DFT results

Task: estimate the DD-RSH-CAM result for boron replacing zirconium (BZr) in zircon-type ZrSiO4 (remark: a charge may not be stable; this method missed its lab check on levels).
Answer: photoluminescence linewidth at room temperature for recombination of a conduction-band electron with the defect in charge state 0 0.91 eV